{"compound": "Bi2MnFeO6", "space_group": "P21/c", "method": "PBE+U", "a-axis length [Å]": 5.480, "cell parameter along the b axis [Å]": 5.894, "length of lattice vector c [Å]": 9.451, "interaxial angle β in the conventional cell [°]": 125.3}